Calculated properties

formula & space group & case & theory & remark & ΔE vs. the undeformed cell [meV atom⁻¹] & σ$_{uniaxial}$ (tensile > 0) [GPa] \\
\hline
LaNiO$_{2}$ & P4/mmm, #123 & uniaxial strain ∥ [001]: +1.6% & PBEsol & doubtful & 2.237 & 3.557 \\